Within DFT (r2SCAN), ilmenite-type LN in R-3, rhombohedral (evaluated at temperature T = 300 K) is found to have a 50% thermal conductivity accumulation frequency of 80 cm⁻¹ and a 90% thermal conductivity accumulation frequency of 314 cm⁻¹.
Within r²SCAN+rVV10, TlGdSe2 in R-3m, rhombohedral (evaluated at temperature T = 300 K) is found to have a 50% thermal conductivity accumulation frequency of 39 cm⁻¹ and a 90% thermal conductivity accumulation frequency of 142 cm⁻¹.
Within r²SCAN+rVV10, Ca4MgSe5 in R-3m, rhombohedral (evaluated at temperature T = 600 K) is found to have a 50% thermal conductivity accumulation frequency of 84 cm⁻¹ and a 90% thermal conductivity accumulation frequency of 140 cm⁻¹.
Within DFT (r2SCAN), MoAl5 in P6322, hexagonal (evaluated at temperature T = 300 K) is found to have a 50% thermal conductivity accumulation frequency of 113 cm⁻¹ and a 90% thermal conductivity accumulation frequency of 286 cm⁻¹.
Within r²SCAN+U, Ga2V2O7 in C2/c, monoclinic (evaluated at temperature T = 600 K) is found to have a 50% thermal conductivity accumulation frequency of 68 cm⁻¹ and a 90% thermal conductivity accumulation frequency of 381 cm⁻¹.
Within DFT (r2SCAN), rock-salt ZrC in Fm-3m (at 300 K) is found to have a 50% thermal conductivity accumulation frequency of 165 cm⁻¹ and a 90% thermal conductivity accumulation frequency of 279 cm⁻¹.
Within DFT (r2SCAN), aluminogermanate sodalite Li4Al3Ge3O12Cl (evaluated at temperature T = 600 K) is found to have a 50% thermal conductivity accumulation frequency of 49 cm⁻¹ and a 90% thermal conductivity accumulation frequency of 95 cm⁻¹.
hexagonal promethium sesquioxide (evaluated at temperature T = 300 K) was studied in DFT (r2SCAN), where its 50% thermal conductivity accumulation frequency equals 68 cm⁻¹ and its 90% thermal conductivity accumulation frequency equals 278 cm⁻¹.
Within r²SCAN+rVV10, Cu2MoS4 in P-42m (at 300 K) is found to have a 50% thermal conductivity accumulation frequency of 53 cm⁻¹ and a 90% thermal conductivity accumulation frequency of 127 cm⁻¹.
Within r²SCAN+rVV10, Sr2Bi2Te5 in P-3m1, trigonal (evaluated at temperature T = 600 K) is found to have a 50% thermal conductivity accumulation frequency of 31 cm⁻¹ and a 90% thermal conductivity accumulation frequency of 79 cm⁻¹.
BaAs2O6 in P-31m (at 600 K) was studied in DFT (r2SCAN), where its 50% thermal conductivity accumulation frequency equals 96 cm⁻¹ and its 90% thermal conductivity accumulation frequency equals 362 cm⁻¹.
lithium orthothiophosphate (Li3PS4) in Pmn21, orthorhombic (evaluated at temperature T = 600 K) was studied in DFT (r2SCAN), where its 50% thermal conductivity accumulation frequency equals 47 cm⁻¹ and its 90% thermal conductivity accumulation frequency equals 129 cm⁻¹.
Within r²SCAN+U, ZnMnSi2O6 in C2/c (at 600 K) is found to have a 50% thermal conductivity accumulation frequency of 76 cm⁻¹ and a 90% thermal conductivity accumulation frequency of 567 cm⁻¹.
FePO4·H2O in C2/c (at 600 K) was studied in r²SCAN+U, where its 50% thermal conductivity accumulation frequency equals 80 cm⁻¹ and its 90% thermal conductivity accumulation frequency equals 298 cm⁻¹.
BaAu2O4 in I41/a, tetragonal (evaluated at temperature T = 300 K) was studied in DFT (r2SCAN), where its 50% thermal conductivity accumulation frequency equals 47 cm⁻¹ and its 90% thermal conductivity accumulation frequency equals 107 cm⁻¹.
GaF3 in Cmcm (at 300 K) was studied in DFT (r2SCAN), where its 50% thermal conductivity accumulation frequency equals 66 cm⁻¹ and its 90% thermal conductivity accumulation frequency equals 278 cm⁻¹.
FeInTeO6 in P42nm, tetragonal (evaluated at temperature T = 600 K) was studied in r²SCAN+U, where its 50% thermal conductivity accumulation frequency equals 75 cm⁻¹ and its 90% thermal conductivity accumulation frequency equals 183 cm⁻¹.
Within DFT (r2SCAN), α-dibismuth trimolybdenum dodecaoxide (evaluated at temperature T = 300 K) is found to have a 50% thermal conductivity accumulation frequency of 37 cm⁻¹ and a 90% thermal conductivity accumulation frequency of 562 cm⁻¹.
LiNbO3-type zinc tin trioxide (evaluated at temperature T = 300 K) was studied in DFT (r2SCAN), where its 50% thermal conductivity accumulation frequency equals 64 cm⁻¹ and its 90% thermal conductivity accumulation frequency equals 189 cm⁻¹.
Within DFT (r2SCAN), CaIn2P2 in P63/mmc, hexagonal (evaluated at temperature T = 600 K) is found to have a 50% thermal conductivity accumulation frequency of 44 cm⁻¹ and a 90% thermal conductivity accumulation frequency of 117 cm⁻¹.
InGa7Sb8 in F-43m, cubic (evaluated at temperature T = 600 K) was studied in r²SCAN+rVV10, where its 50% thermal conductivity accumulation frequency equals 34 cm⁻¹ and its 90% thermal conductivity accumulation frequency equals 86 cm⁻¹.
CaTa2O3(PO4)2 in C2/c, monoclinic (evaluated at temperature T = 300 K) was studied in DFT (r2SCAN), where its 50% thermal conductivity accumulation frequency equals 54 cm⁻¹ and its 90% thermal conductivity accumulation frequency equals 260 cm⁻¹.
Within r²SCAN+U, Y2Be2FeSi2O10 in P21/c, monoclinic (evaluated at temperature T = 300 K) is found to have a 50% thermal conductivity accumulation frequency of 74 cm⁻¹ and a 90% thermal conductivity accumulation frequency of 236 cm⁻¹.
AgGa5Se8 in P-42m, tetragonal (evaluated at temperature T = 600 K) was studied in r²SCAN+rVV10, where its 50% thermal conductivity accumulation frequency equals 35 cm⁻¹ and its 90% thermal conductivity accumulation frequency equals 89 cm⁻¹.